Calculated properties

## Ti3Ni3Cd2Si (Amm2, No. 38)
WC results
remark: doubtful: it includes the strain energy of another functional's geometry
energy of mixing from TiNiCd and TiNiSi in the P-62m structure: -28.23 meV/atom